DFT results

With r2SCAN, we obtain for dichromium boride(112) (Fddd) a surface energy of 3.3 J/m².